r²SCAN gives HgRh2NiC (space group P4/mmm, no. 123) a ρ of 12.23 g/cc, a mean nearest-neighbor separation of 2.157 angstrom, an a of 4.087 angstrom, a c-axis lattice parameter of 3.879 angstrom and a mean Hg-site bond distance (CN = 12) of 2.842 angstrom. r²SCAN gives CaCuNiGa2 (space group I-4m2, no. 119) a ρ of 5.842 g/cc, a mean nearest-neighbor separation of 2.554 angstrom, an a of 4.164 angstrom and a mean Cu-site bond distance (CN = 4) of 2.387 angstrom. r2SCAN+D3(BJ) predicts that Al4Se3S3 (space group Cm) has a ρ of 3.464 g/cc, a mean nearest-neighbor separation of 2.319 angstrom, an a of 19.30 angstrom, a lattice parameter b of 3.655 angstrom, a c-axis lattice parameter of 6.305 angstrom and a lattice angle β of the conventional cell of 108.1 deg. r²SCAN predicts that TiNb3B4 (space group Cm, no. 8) has a ρ of 6.850 g/cc, a mean nearest-neighbor separation of 2.124 angstrom, an a of 6.570 angstrom, a lattice parameter b of 6.268 angstrom, a c-axis lattice parameter of 4.653 angstrom and a lattice angle β of the conventional cell of 110.7 deg. r²SCAN predicts that SrCdAgSn2 (space group I-4m2, no. 119) has a ρ of 6.762 g/cc, a mean nearest-neighbor separation of 2.992 angstrom, an a of 4.688 angstrom, a c-axis lattice parameter of 12.19 angstrom and a mean Cd-site bond distance (CN = 4) of 2.859 angstrom. r²SCAN predicts that BaLa3Pd (space group I4mm, no. 107) has a ρ of 5.545 g/cc, a mean nearest-neighbor separation of 2.975 angstrom, an a of 5.917 angstrom, a c-axis lattice parameter of 11.30 angstrom and an average distance from the La site to its first coordination shell of 2.945 angstrom. r²SCAN gives YLuNi2Sb2 (space group P-4m2) (1 + 1 superlattice) a ρ of 8.384 g/cc, a mean nearest-neighbor separation of 2.713 angstrom, an a of 4.440 angstrom, a c-axis lattice parameter of 6.278 angstrom, a mean interatomic distance between yttrium and its 4 nearest neighbouring atoms of 2.736 angstrom and a mean interatomic distance between lutetium and its 4 nearest neighbouring atoms of 2.702 angstrom. r²SCAN gives K3Mg2F7 (space group I4/mmm, no. 139) a ρ of 2.989 g/cc, a mean nearest-neighbor separation of 2.163 angstrom, an a of 3.971 angstrom, a c-axis lattice parameter of 21.06 angstrom and a mean Mg-site bond distance (CN = 6) of 1.989 angstrom.